## C9H10EuNO12 (space group P-1)
r2SCAN+rVV10 results
Eu 4f orbital occupancy per atom: 6.2
DOS-weighted average of E − E_VBM over occupied Eu 4f states: -0.89 eV
C 2p orbital occupancy per atom: 2.2
DOS-weighted average of E − E_VBM over occupied C 2p states: -5.20 eV
O 2p orbital occupancy per atom: 4.8
DOS-weighted average of E − E_VBM over occupied O 2p states: -3.18 eV

## YCoRhGe2 (space group I-4m2)
r2SCAN meta-GGA results
Ge 4s orbital occupancy per atom: 1.3
occupied Ge 4s band center relative to the Fermi level: -9.50 eV
Ge 4p orbital occupancy per atom: 3.0
occupied Ge 4p band center relative to the Fermi level: -3.67 eV